Computed values

SiC in P6_3mc, lattice Si atom given an initial recoil energy, polytype 4H, site: one of the inequivalent positions, coordination: 4 C, cell: 192 atoms at 0 K, recoil direction: [-0.2 -0.8 1 0.35], angle to bonded-neighbor direction: 54°, impact parameter: 0.7 Å to Si lying 4.3 Å ahead, recoil energy: 67.5 eV, one run by r2SCAN molecular dynamics => final number of carbon vacancies (V_C) 1, final number of silicon vacancies (V_Si) 0.00, number of surviving interstitials, off-site atoms and antisites 2, number of replacement atoms (excluding antisites) 1, distance between the initial and final positions of the primary knock-on atom (PKA) 4.0 Å